Simulation summary

1. Sc37Si30S7 in Amm2, #38: r2SCAN meta-GGA theoretical density 3.24 g/cm3, energy above the lowest-energy combination of other phases 45 meV per atom, cohesive energy (E_coh) 5.25 eV atom⁻¹, total DOS at the Fermi energy 0.50 per eV per atom
2. ordered K0.5Na0.5NbTe2 in P-3m1, #164: r²SCAN+rVV10 theoretical density 5.95 g/cm3, energy above the lowest-energy combination of other phases 35 meV per atom, cohesive energy (E_coh) 3.98 eV atom⁻¹
3. Rh5Bi8 intermetallic in P-1, #2: r²SCAN+rVV10 theoretical density 11.69 g/cm3, cohesive energy (E_coh) 4.00 eV atom⁻¹, total DOS at the Fermi energy 0.516 per eV per atom
4. MnTiV4O14 in P-1: r²SCAN+U theoretical density 2.76 g/cm3, energy above the lowest-energy combination of other phases 8 meV per atom
5. barium iridium antimonide (BaIr4Sb12) in Im-3, #204: r2SCAN meta-GGA theoretical density 9.35 g/cm3, energy above the lowest-energy combination of other phases 53 meV per atom, cohesive energy (E_coh) 4.05 eV atom⁻¹, total DOS at the Fermi energy 0.67 per eV per atom
6. TaCu2AgTe2S2 in Cmm2, #35: r2SCAN meta-GGA theoretical density 5.92 g/cm3, energy above the lowest-energy combination of other phases 33 meV per atom, cohesive energy (E_coh) 4.13 eV atom⁻¹
7. In2SiF6 in C2/m, #12: r2SCAN meta-GGA theoretical density 4.29 g/cm3, energy above the lowest-energy combination of other phases 10 meV per atom, cohesive energy (E_coh) 4.39 eV atom⁻¹
8. rhodium silver mercury germanide (RhAgHgGe) in F-43m, #216: r²SCAN+rVV10 theoretical density 12.06 g/cm3, energy above the lowest-energy combination of other phases 419 meV per atom, cohesive energy (E_coh) 3.32 eV atom⁻¹, total DOS at the Fermi energy 0.41 per eV per atom
9. titanium tantalum aluminum boride (TiTa2AlB4) in P63/mmc, #194: r2SCAN meta-GGA theoretical density 9.12 g/cm3, energy above the lowest-energy combination of other phases 52 meV per atom, cohesive energy (E_coh) 6.94 eV atom⁻¹, total DOS at the Fermi energy 0.23 per eV per atom
10. sodium magnesium indium telluride (NaMg2InTe4) in I-42m, #121: r²SCAN+rVV10 theoretical density 4.09 g/cm3, energy above the lowest-energy combination of other phases 24 meV per atom, cohesive energy (E_coh) 3.02 eV atom⁻¹
11. copper zinc scandium oxide (CuZn2ScO4) in P-3m1, #164: r²SCAN+rVV10 theoretical density 5.18 g/cm3, energy above the lowest-energy combination of other phases 16 meV per atom, cohesive energy (E_coh) 5.03 eV atom⁻¹
12. GaW2GeSi2 in Aem2, #39: r2SCAN meta-GGA theoretical density 10.99 g/cm3, energy above the lowest-energy combination of other phases 91 meV per atom, cohesive energy (E_coh) 5.42 eV atom⁻¹, total DOS at the Fermi energy 0.30 per eV per atom
13. neodymium magnesium hafnium oxide (Nd2MgHfO6) in P21/c, #14: r2SCAN meta-GGA theoretical density 7.62 g/cm3, energy above the lowest-energy combination of other phases -3 meV per atom
14. Co2CrN3 in Imm2: r2SCAN meta-GGA theoretical density 5.87 g/cm3, energy above the lowest-energy combination of other phases 118 meV per atom, cohesive energy (E_coh) 4.73 eV atom⁻¹, total DOS at the Fermi energy 0.59 per eV per atom
15. Sr10O25P6 in P-6, #174: r2SCAN meta-GGA theoretical density 4.02 g/cm3, energy above the lowest-energy combination of other phases 16 meV per atom, cohesive energy (E_coh) 5.80 eV atom⁻¹
16. GdHf6NbO16 in P1: r2SCAN meta-GGA theoretical density 9.48 g/cm3, energy above the lowest-energy combination of other phases 50 meV per atom, cohesive energy (E_coh) 7.57 eV atom⁻¹
17. CdSeS in Pmn21: r2SCAN meta-GGA theoretical density 5.24 g/cm3, energy above the lowest-energy combination of other phases 113 meV per atom, cohesive energy (E_coh) 2.61 eV atom⁻¹
18. K3MoO5 in P4/nmm: r²SCAN+U theoretical density 2.67 g/cm3, energy above the lowest-energy combination of other phases 87 meV per atom
19. Cu2CdSiS4 in I-42m: r²SCAN+rVV10 theoretical density 4.36 g/cm3, energy above the lowest-energy combination of other phases -15 meV per atom, cohesive energy (E_coh) 3.98 eV atom⁻¹; vs observed: Cu2CdSiS4 (orthorhombic, Pmn21): density 4.27 g/cm³ (X-ray density)
20. magnesium boride (MgB7) in Imma, #74: r2SCAN meta-GGA theoretical density 2.64 g/cm3, energy above the lowest-energy combination of other phases -30 meV per atom, cohesive energy (E_coh) 5.79 eV atom⁻¹; vs observed: density 2.59 g/cm³ (MgAlB14 type, powder)
21. samarium zirconium nitride (SmZr2N3) in P-3m1, #164: r2SCAN meta-GGA theoretical density 7.88 g/cm3, energy above the lowest-energy combination of other phases 10 meV per atom, total DOS at the Fermi energy 0.27 per eV per atom
22. indium nitride (InN) in P42/mnm, #136: r2SCAN meta-GGA theoretical density 6.56 g/cm3, energy above the lowest-energy combination of other phases 47 meV per atom, cohesive energy (E_coh) 3.65 eV atom⁻¹; vs observed: InN (P63mc): density 6.81 g/cm³ (298 K), cohesive energy 3.86 eV per atom (heats of formation)
23. gadolinium tin tantalum oxide (GdSn22TaO48) in Cmm2, #35: r2SCAN meta-GGA theoretical density 7.02 g/cm3, energy above the lowest-energy combination of other phases 20 meV per atom, cohesive energy (E_coh) 5.04 eV atom⁻¹
24. V2U2CuKO12 in Pc, #7: r2SCAN meta-GGA theoretical density 5.02 g/cm3, energy above the lowest-energy combination of other phases 27 meV per atom, cohesive energy (E_coh) 5.98 eV atom⁻¹